Q: What does HSE06 on r2SCAN geometries give for an O atom (bonded to 1 In, 1 Ga and 1 Zn; 2.93 Å from the defect) at interstitial H (charge +1; as a hydroxyl; nearest metals Ga at 2.4 Å, In at 2.6 Å, In at 2.9 Å, Zn at 3.0 Å and Ga at 3.1 Å) in amorphous In-Ga-Zn-O (In:Ga:Zn = 2:3:1) (remark: such values missed their lab check; a learned potential made the glass; includes a lasting rearrangement of the glass)?
A: The quadrupole coupling C_Q of ¹⁷O is 5.71 MHz.

Q: What does ωB97X-D3(BJ) give for the transition state for the gas-phase ligand-exchange reaction MoO2Br2 + AlH3 → MoH(O)2Br + AlH2Br (on the S = 0 spin surface)?
A: The magnitude of the imaginary frequency is 155 cm-1, the Mo-Al distance (additional bond between the two reactants) is 2.86 Å, the Mo-Al Mayer bond order (additional bond between the two reactants) is 0.15, the O-Al distance (additional bond between the two reactants) is 1.80 Å, the O-Al Mayer bond order (additional bond between the two reactants) is 0.81 and the total Hirshfeld charge on the first reactant's atoms is -0.16 e.